{"compound": "Pd4AgO8", "space_group": "C2/m, #12", "system": "S_O defect (site 2 of 3), 1 out of 16", "method": "r2SCAN+D3(BJ)", "electronic density of states near the Fermi level (within about 0.4 eV) [states/eV per atom]": 0.463}
{"compound": "In6AsSb5", "space_group": "P4mm, #99", "system": "Cd_In defect (next to 2 In and 8 Sb), 1 out of 12", "method": "DFT (r2SCAN)", "electronic density of states near the Fermi level (within about 0.4 eV) [states/eV per atom]": 0.354}
{"compound": "B1 InAs", "system": "Mo_In defect, 1 out of 16", "method": "DFT (PBEsol)", "remark": "doubtful", "electronic density of states near the Fermi level (within about 0.4 eV) [states/eV per atom]": 0.447}
{"compound": "AuCuAl", "space_group": "Ama2", "system": "neutral Cu vacancy, 36-atom cell", "method": "hybrid DFT (HSE06)", "electronic density of states near the Fermi level (within about 0.4 eV) [states/eV per atom]": 0.221}